First-principles data

Task: estimate the r2SCAN+rVV10 result for potassium calcium bromide (KCaBr3) (Pnma, orthorhombic).
Answer: average Bader charge of K 0.86 e, average Bader charge of Ca 1.56 e and average Bader charge of Br -0.81 e

Q: What does DFT-r2SCAN give for the Ca-Fe-Ir compound CaFeIr (Imma, orthorhombic)?
A: The average Bader charge of Ca is 1.31 e, the average Bader charge of Fe is 0.11 e and the average Bader charge of Ir is -1.42 e.

Task: estimate the r2SCAN+rVV10 result for barium copper bismuth arsenide (BaCuBiAs) (P4/nmm, tetragonal).
Answer: average Bader charge of Ba 1.27 e, average Bader charge of Cu 0.14 e, average Bader charge of Bi -0.42 e and average Bader charge of As -0.99 e

Q: What does DFT-r2SCAN give for silver aluminum selenide (AgAlSe2) (P3m1, trigonal)?
A: The average Bader charge of Ag is 0.37 e, the average Bader charge of Al is 2.22 e and the average Bader charge of Se is -1.29 e.

Q: What does r2SCAN+rVV10 give for cesium thorium bromide (Cs3ThBr7) (Cm, monoclinic)?
A: The average Bader charge of Cs is 0.85 e, the average Bader charge of Th is 2.48 e and the average Bader charge of Br is -0.72 e.

Task: estimate the DFT-r2SCAN result for the Ni-Pt-Zn compound Ni2Pt2Zn3 (C2/m, monoclinic).
Answer: average Bader charge of Ni 0.02 e, average Bader charge of Pt -0.77 e and average Bader charge of Zn 0.50 e

Task: estimate the DFT-r2SCAN result for K3PO4 (Pnma).
Answer: average Bader charge of K 0.86 e, average Bader charge of P 3.83 e and average Bader charge of O -1.60 e

Task: estimate the r2SCAN+rVV10 result for calcium lanthanum telluride (CaLaTe2) (P63/mmc, hexagonal).
Answer: average Bader charge of Ca 1.45 e, average Bader charge of La 1.38 e and average Bader charge of Te -1.42 e